First-principles data

| Formula | System | Method | Remark | Result |
|---|---|---|---|---|
| H at a subsurface interstitial site of Cu(100) | hydrogen overlayer of 15.4 atoms/nm² (9 per cell), most loosely bound atom at its most stable interstitial site within a depth of 2.15 Å, others left adsorbed | rev-vdW-DF2 | a host atom moved far off its site; metastable, as a structure with another adatom moved lies lower | H vibrational frequency (lowest of three modes, frozen lattice) 441 cm-1; middle of the three vibrational frequencies of H (host atoms fixed) 733 cm-1; H vib. freq. (fixed host, max. of 3 modes) 771 cm-1 |
| H in-diffusion saddle point for the mixed Si–Ti termination of TiSi(210) | axes b < c < a, 1.0 H atoms/nm², between its most stable site up to 2.15 Å deep and that 2.15 to 4.3 Å deep | rev-vdW-DF2 | - | lower of the two H vibrational frequencies perpendicular to the path (host atoms fixed) 859 cm-1; higher frequency of the two H modes orthogonal to the reaction coordinate in a rigid host 2166 cm-1 |